Calculated properties

vacuum-separated HfO2 (112) slab containing 8 cation planes and constructed from the tetragonal structure (space group P42/nmc), indexed on a 3.6 × 3.6 × 5.2 Å cell, with 4 H2O taken up on each face per 36 Å² cell; one-shot HSE06 on r2SCAN+rVV10 orbitals and geometries (remark: this method missed its lab check; it may have no barrier to the lower form; some molecules are loosely bound and turn easily; sensitive to the arrangement of H; only metastable; the k-mesh can miss a band edge); ionization energy (IE) from the bulk VBM to the mean vacuum level of the two faces: 7.01 eV
anatase titanium dioxide in I41/amd, magnesium incorporated on the titanium sublattice, charge -1, spin 1/2, about C2v symmetry; DD-PBE0 on HSE06 geometries (remark: this charge is never the stable one); integrated spin density summed over all Mg sites: 0.00 electrons; integrated spin density summed over all O sites: 1.06 electrons; integrated spin density summed over all Ti sites: -0.06 electrons
amorphous 2:1:1 indium-gallium-zinc oxide, In atom (bonded to 6 O; 3.04 Å from the defect) at interstitial H (charge -1; as a hydroxyl; nearest metals Ga at 2.4 Å, In at 2.5 Å, In at 2.6 Å, Zn at 2.7 Å and In at 3.0 Å); r2SCAN (remark: such values missed their lab check, which had only other elements; a learned potential made the glass; it may ionize in a larger cell; metals trap two of the electrons, and in HSE06 such forms are almost never as stable as charge +1); ¹¹⁵In nuclear quadrupole coupling constant (C_Q): 192 MHz; asymmetry parameter η of the electric field gradient tensor: 0.64
amorphous 1:4:1 indium-gallium-zinc oxide, Ga atom (neighbours O at 1.86, 1.90, 1.94 and 2.10 Å; H at 1.67 Å; nearest metal Ga at 2.99 Å; 1.67 Å from the defect) at an O vacancy holding two H (charge +2; as one H on metal and a hydroxyl; the missing O was bonded to 1 In and 2 Ga; nearest metals Ga at 1.6 Å, Ga at 2.0 Å, In at 2.6 Å, Ga at 3.2 Å and Ga at 3.3 Å); HSE06 ΔSCF on r2SCAN geometries (remark: not checked against measurements; a learned potential made the glass; without the cell's charged background, about 0.2 eV higher per unit of positive charge); Ga 2p XPS binding energy shift vs. the mean over Ga atoms in the defect-free film: -0.01 eV